Simulation summary

DFT-LDA run on orthorhombic SnGe5 in C2221, N replacing Ge (NGe) (site 2 of 4), 1 in 20 finished: substitution energy = 1.49 eV
TM run on tetragonal Pd9NiIn2 in P4/mmm, Cu replacing Pd (CuPd) (site 3 of 4), 1 in 18 (remark: doubtful: it includes the strain energy of another functional's geometry) finished: substitution energy = 0.25 eV
r2SCAN+SOC run on tetragonal Au4Ag in I4/mmm, Li replacing Ag (LiAg), 1 in 5 (remark: doubtful: it includes the strain energy of another functional's geometry) finished: substitution energy = -0.99 eV
GGA-PBEsol run on PbFCl-type EuOCl in P4/nmm, F substituting for O, 1 in 8 finished: substitution energy = -2.26 eV
DFT-LDA run on Al2S2ClBr in Cm, N substituting for S (site 2 of 2), 1 in 12 (remark: doubtful: it includes the strain energy of another functional's geometry) finished: substitution energy = 1.97 eV
HSE run on monoclinic Ti2Nb4N3 in Cm, Hf replacing Nb (HfNb) (site 3 of 3), 1 in 12 (remark: doubtful: it includes the strain energy of another functional's geometry) finished: substitution energy = -0.08 eV
r²SCAN run on monoclinic FeCo2AlC in P2/m, Ni replacing Fe (NiFe), 1 in 6 finished: substitution energy = -0.51 eV
GGA-PBEsol run on monoclinic aluminum niobate, Ta replacing Al (TaAl), 1 in 6 finished: substitution energy = 2.53 eV